Computed values

Calculations on Sc at the Σ3 (112)[1-10] symmetric tilt grain boundary in bcc Mo (substituting on the most open Mo site, one solute atom per 0.73 nm²) with r2SCAN (remark: this method missed its lab check) yield an impurity segregation energy with respect to the substitutional position in bulk Mo (negative = attractive) of 0.00 eV.
Calculations on phosphorus segregated at the Mo(110)∥TiN(001) coincidence interface (minimum-energy interstitial site, 1 solute atom/0.84 nm², supercell matching 12:10 surface cells, rotation θ = 26.2°, ε(TiN) = -1.9%, -4.1%) with r2SCAN (remark: not checked against measurements; an idealized interface, with no sites tried inside the TiN) yield an impurity segregation energy with respect to the substitutional position in bulk Mo (negative = attractive) of -2.97 eV.